- alpha-AlLiO2 (space group R-3m), +0.8% [1-100] uniaxial strain: PBE (remark: without LO-TO splitting) ω_max(Γ) 700 cm-1